{"compound": "CsAgBiBr5", "space_group": "C2/c", "method": "r²SCAN+rVV10", "zz component of the Cs electric-field-gradient tensor in its principal axis system [×10²¹ V/m²]": 5.74, "asymmetry parameter of the electric field gradient at Cs": 0.90, "absolute value of the nuclear quadrupole coupling constant of cesium [MHz]": 0.476, "highest Cs NQR frequency [MHz]": 0.093, "zz component of the Ag electric-field-gradient tensor in its principal axis system [×10²¹ V/m²]": -3.80, "asymmetry parameter of the electric field gradient at Ag": 0.59}
{"compound": "Cr1 Fe2 N1 Pt1", "space_group": "P4/mmm", "method": "r2SCAN", "zz component of the N electric-field-gradient tensor in its principal axis system [×10²¹ V/m²]": -2.06, "asymmetry parameter of the electric field gradient at N": 0.00, "absolute value of the nuclear quadrupole coupling constant of nitrogen [MHz]": 1.02, "highest N NQR frequency [MHz]": 0.764}
{"compound": "Cu12 Ga1 Zn3", "space_group": "P4/mmm", "method": "r2SCAN", "zz component of the Ga electric-field-gradient tensor in its principal axis system [×10²¹ V/m²]": -0.39, "asymmetry parameter of the electric field gradient at Ga": 0.00, "absolute value of the nuclear quadrupole coupling constant of gallium [MHz]": 1.60, "highest Ga NQR frequency [MHz]": 0.802}
{"compound": "SrLaAuS3", "space_group": "P21/m", "method": "r²SCAN+rVV10", "zz component of the Sr electric-field-gradient tensor in its principal axis system [×10²¹ V/m²]": 2.71, "asymmetry parameter of the electric field gradient at Sr": 0.42, "absolute value of the nuclear quadrupole coupling constant of strontium [MHz]": 20.0, "highest Sr NQR frequency [MHz]": 3.28, "zz component of the La electric-field-gradient tensor in its principal axis system [×10²¹ V/m²]": 3.83, "asymmetry parameter of the electric field gradient at La": 0.16}